{"formula": "PdAsS", "sg": "Pmn21", "xc": "r2SCAN", "Bader partial charge averaged over Pd sites [e]": 0.15, "Bader partial charge averaged over As sites [e]": 0.42, "Bader partial charge averaged over S sites [e]": -0.56}
{"formula": "α-gadolinium pyrosilicate", "xc": "r2SCAN", "slope of E_g versus pressure [meV/GPa]": 28.9, "calculated ∂E_g/∂(ln V) [eV]": -3.89, "calculated direct-gap volume deformation potential a_V [eV]": -4.12, "d ln μ/d ln V of the magnetic moment μ": 0.01, "bulk modulus −V(∂P/∂V) [GPa]": 135}
{"formula": "Ni2LaP2", "sg": "P4/nmm", "xc": "r2SCAN", "L* value": 73, "CIELAB red-green coordinate a*": 2, "b*": 1, "chroma (C*_ab)": 2}
{"formula": "EuCe2S2F4", "sg": "I4/mmm", "xc": "r2SCAN", "N(E_F) [per eV per atom]": 0.82}